Calculations on a Zn atom (neighbours O at 1.80, 1.88 and 2.20 Å; nearest metal Zn at 2.90 Å; 2.41 Å from the defect) at an O vacancy (charge +2; the missing O was bonded to 2 Ga and 3 Zn; nearest metals Zn at 2.1 Å, Ga at 2.2 Å, Zn at 2.4 Å, Zn at 2.4 Å and Ga at 2.8 Å) in amorphous InGaZnO4 of low density (5.53 g/cm³) with r2SCAN (remark: not checked against measurements; a learned potential made the glass; includes a lasting rearrangement of the glass; without the cell's charged background, about 0.2 eV higher per unit of positive charge; with the core hole its sign may differ) yield an initial-state ΔBE(Zn 1s) vs. the Zn mean in the defect-free film of 1.13 eV and an initial-state zinc 1s core-electron binding energy minus that of the same atom without the defect of 0.87 eV.